Task: estimate the r²SCAN result for Sb on B's site in cubic BAs in F-43m (charge 0) (remark: such values missed their lab check, which had only other elements).
Answer: initial-state chemical shift of the B 1s binding energy with respect to the defect-free host, averaged over 3 atoms located 3.3 Å from the center of the defect -0.07 eV, initial-state chemical shift of the B 1s binding energy with respect to the defect-free host, averaged over 6 atoms located 3.5 Å from the center of the defect 0.15 eV and initial-state chemical shift of the B 1s binding energy with respect to the defect-free host, averaged over 3 atoms located 3.7 Å from the center of the defect 0.18 eV